Computed values

When Fe5B2P (space group I4/mcm) is calculated with DFT-r2SCAN, the reflectance at 450 nm is 47 %, the reflectance at 550 nm is 49 %, the reflectance at 633 nm is 54 % and the reflectance at 650 nm is 54 %.